{"compound": "MnFe3PdNi", "space_group": "Pm", "method": "HSE12", "calculated electronic band gap [eV]": 0.0}